Computed values

* CaPdP in P6₃/mmc: rMS-RPBEl mean atomic volume 20.5 Å³/atom